Crystal & Functional & Remark & Result \\
\hline
amorphous B₀.₅C₀.₅:H (8 at.% H, density 2.872 g/cm³) & r2SCAN+rVV10 & a learned potential made the glass & E-modulus 511 GPa; ⟨CN⟩ 4.63; mean bond length 1.630 Å; energy of formation ΔE_f 0.420 eV/atom; hydrostatic stress (compression positive) 25 GPa \\
amorphous C:H (37 at.% H, density 1.872 g/cm³) & r2SCAN+rVV10 & a learned potential made the glass & E-modulus 139 GPa; ⟨CN⟩ 3.30; mean bond length 1.451 Å; energy of formation ΔE_f 0.179 eV/atom; hydrostatic stress (compression positive) 5.1 GPa \\
amorphous niobium tantalum tungsten oxide (Nb₀.₆₄Ta₀.₃W₀.₀₆O₂.₅₃) & r2SCAN+rVV10 & a learned potential made the glass & E-modulus 66.8 GPa; mean bond length 1.952 Å; energy of formation ΔE_f -2.84 eV/atom \\
amorphous Te-Sb (15 at.% Sb, balance Te) & r2SCAN+rVV10 & a learned potential made the glass & E-modulus 19.8 GPa; energy of formation ΔE_f 0.0806 eV/atom \\
amorphous SiN₀.₄₂₉ (density 2.555 g/cm³) & r2SCAN+rVV10 & a learned potential made the glass & E-modulus 160 GPa; ⟨CN⟩ 3.69; mean bond length 2.070 Å; energy of formation ΔE_f -0.389 eV/atom; hydrostatic stress (compression positive) -1.6 GPa \\
amorphous Si77B18H5 at 2.435 g/cm³ & r2SCAN+rVV10 & a learned potential made the glass & E-modulus 130 GPa; ⟨CN⟩ 4.20; mean bond length 2.231 Å; energy of formation ΔE_f 0.309 eV/atom; hydrostatic stress (compression positive) 1.6 GPa \\
amorphous SiC₀.₂₇₈N₀.₅₇₄ (density 2.552 g/cm³) & r2SCAN+rVV10 & a learned potential made the glass & E-modulus 191 GPa; mean bond length 1.921 Å; energy of formation ΔE_f -0.394 eV/atom; hydrostatic stress (compression positive) -7.4 GPa \\
amorphous Ge34S41Se25 & r2SCAN+rVV10 & a learned potential made the glass & E-modulus 15.7 GPa; ⟨CN⟩ 2.66; energy of formation ΔE_f -0.253 eV/atom \\
amorphous Si54N33C13 at 2.894 g/cm³ & r2SCAN+rVV10 & a learned potential made the glass & E-modulus 235 GPa; mean bond length 1.903 Å; energy of formation ΔE_f -0.477 eV/atom; hydrostatic stress (compression positive) -2.0 GPa \\
amorphous Si₀.₆₆₂C₀.₀₈₅N₀.₂₅₄:H (29 at.% H, density 2.487 g/cm³) & r2SCAN+rVV10 & a learned potential made the glass & E-modulus 136 GPa; ⟨CN⟩ 3.77; mean bond length 2.016 Å; energy of formation ΔE_f -0.223 eV/atom; hydrostatic stress (compression positive) 7.5 GPa \\
amorphous B₀.₈₈₁N₀.₁₁₉:H (33 at.% H, density 1.968 g/cm³) & r2SCAN+rVV10 & a learned potential made the glass & E-modulus 194 GPa; ⟨CN⟩ 5.62; mean bond length 1.747 Å; energy of formation ΔE_f -0.0762 eV/atom; hydrostatic stress (compression positive) 7.4 GPa \\
amorphous B-Si-O (17 at.% Si and 9 at.% O, balance B, density 2.063 g/cm³) & r2SCAN+rVV10 & a learned potential made the glass & E-modulus 161 GPa; mean bond length 1.847 Å; energy of formation ΔE_f 0.0257 eV/atom; hydrostatic stress (compression positive) -4.8 GPa \\
amorphous SiB₁.₃₃₃C₁₄.₃₃₃ (density 2.367 g/cm³) & r2SCAN+rVV10 & a learned potential made the glass & E-modulus 269 GPa; ⟨CN⟩ 3.25; mean bond length 1.531 Å; energy of formation ΔE_f 0.532 eV/atom; hydrostatic stress (compression positive) 0.52 GPa \\
amorphous Si47N43O10 at 2.877 g/cm³ & r2SCAN+rVV10 & a learned potential made the glass & E-modulus 214 GPa; mean bond length 1.804 Å; energy of formation ΔE_f -1.17 eV/atom; hydrostatic stress (compression positive) -1.9 GPa \\
amorphous Si₀.₅₆₁C₀.₄₃₉:H (34 at.% H, density 2.131 g/cm³) & r2SCAN+rVV10 & a learned potential made the glass & E-modulus 119 GPa; mean bond length 1.915 Å; energy of formation ΔE_f 0.0658 eV/atom; hydrostatic stress (compression positive) -2.0 GPa \\
amorphous SiN₀.₂₀₅ (density 2.321 g/cm³) & r2SCAN+rVV10 & a learned potential made the glass & E-modulus 122 GPa; mean bond length 2.218 Å; energy of formation ΔE_f -0.0416 eV/atom; hydrostatic stress (compression positive) -2.7 GPa \\